According to PBEsol, BaTa2Nb5O9 [P4/mmm] has a shear modulus of 138 GPa and a Young's modulus of 345 GPa.
At the r2SCAN level, Mg2SnGeN4 [Pmn21] shows a shear modulus of 78 GPa and a Young's modulus of 198 GPa.